When body-centered cubic potassium is calculated with PET-OMat-S (machine-learned potential), the speed of sound (longitudinal, polycrystalline) is 2.635 km/s, the polycrystalline transverse sound velocity is 1.371 km/s and the θ_D from elastic constants is 109.4 K. Experimentally, it has a longitudinal speed of sound of 2600 m/s, or 2.6 km/s, a transverse speed of sound of 1230 m/s, or 1.23 km/s (at 12 MHz) and a Debye temperature of 100 K (approximate value).

We ran DFT-LDA on cubic chromium nitride (remark: not the ground state; doubtful) and found that its speed of sound (longitudinal, polycrystalline) is 8.481 km/s, its polycrystalline transverse sound velocity is 4.186 km/s and its θ_D from elastic constants is 698.6 K.

We ran SevenNet-0 (machine-learned potential) on FePtMn2 (F-43m) and found that its speed of sound (longitudinal, polycrystalline) is 4.028 km/s, its polycrystalline transverse sound velocity is 1.540 km/s and its θ_D from elastic constants is 217.9 K.

We ran PET-OMat-S (machine-learned potential) on cubic PtIrSi (F4̄3m, #216) and found that its speed of sound (longitudinal, polycrystalline) is 4.731 km/s, its polycrystalline transverse sound velocity is 2.372 km/s and its θ_D from elastic constants is 319.2 K.

We ran PET-OMAD-S (machine-learned potential) on cubic HgAg₃ (Pm3̄m, #221) and found that its speed of sound (longitudinal, polycrystalline) is 3.559 km/s, its polycrystalline transverse sound velocity is 1.671 km/s and its θ_D from elastic constants is 215.7 K.

When Cd4Te3Se (P-43m) is calculated with PET-OMat-S+D3(BJ) (machine-learned potential), the speed of sound (longitudinal, polycrystalline) is 3.207 km/s, the polycrystalline transverse sound velocity is 1.448 km/s and the θ_D from elastic constants is 151.3 K.

When cubic Sb₂Sn₂O₇ (Fd3̄m, #227) is calculated with MACE-MPA-0 (machine-learned potential), the speed of sound (longitudinal, polycrystalline) is 6.130 km/s, the polycrystalline transverse sound velocity is 3.343 km/s and the θ_D from elastic constants is 465.1 K.

We ran MACE-MPA-0 (machine-learned potential) on cubic Al₃Ni (Pm3̄m, #221) and found that its speed of sound (longitudinal, polycrystalline) is 6.202 km/s, its polycrystalline transverse sound velocity is 2.829 km/s and its θ_D from elastic constants is 396.0 K.

We ran PET-OMAD-S (machine-learned potential) on cubic gallium antimonide (F4̄3m, #216) (fixed InSb cell) and found that its speed of sound (longitudinal, polycrystalline) is 3.424 km/s, its polycrystalline transverse sound velocity is 2.262 km/s and its θ_D from elastic constants is 226.2 K. In the lab, unstrained GaSb (zincblende, F-43m) shows a Debye temperature of 269 K (calorimetric, low-temperature limit).

We ran SevenNet-0 (machine-learned potential) on cubic BaSrHf₂O₆ (Fm3̄m, #225) and found that its speed of sound (longitudinal, polycrystalline) is 6.183 km/s, its polycrystalline transverse sound velocity is 3.559 km/s and its θ_D from elastic constants is 482.3 K.

We ran SevenNet-l3i5 (machine-learned potential) on L12 FeNi₃ and found that its speed of sound (longitudinal, polycrystalline) is 5.977 km/s, its polycrystalline transverse sound velocity is 3.138 km/s and its θ_D from elastic constants is 468.8 K. In the lab, FeNi3 (phase not stated) shows a Debye temperature of 400 K (calorimetric, approximate value, specific heat).

When B2 RuGa is calculated with PET-MAD-S 1.6 (machine-learned potential), the speed of sound (longitudinal, polycrystalline) is 5.244 km/s, the polycrystalline transverse sound velocity is 2.703 km/s and the θ_D from elastic constants is 378.7 K.

When cubic perovskite cesium cadmium bromide (Pm3̄m, #221) is calculated with MACE-MPA-0 (machine-learned potential), the speed of sound (longitudinal, polycrystalline) is 2.966 km/s, the polycrystalline transverse sound velocity is 1.634 km/s and the θ_D from elastic constants is 164.3 K.

When CdS2 (Pa-3) (on the lattice of ZnS2) is calculated with PET-MAD-S 1.6 (machine-learned potential), the speed of sound (longitudinal, polycrystalline) is 5.903 km/s, the polycrystalline transverse sound velocity is 2.489 km/s and the θ_D from elastic constants is 322.9 K.

We ran PET-MAD-S 1.6 (machine-learned potential) on rock-salt ScN (Fm-3m) and found that its speed of sound (longitudinal, polycrystalline) is 9.937 km/s, its polycrystalline transverse sound velocity is 6.263 km/s and its θ_D from elastic constants is 916.4 K. As measured, it has a Debye temperature of 721 K.

We ran DFT (PBEsol) on Li2PdAl (F-43m) and found that its speed of sound (longitudinal, polycrystalline) is 5.219 km/s, its polycrystalline transverse sound velocity is 2.791 km/s and its θ_D from elastic constants is 386.0 K.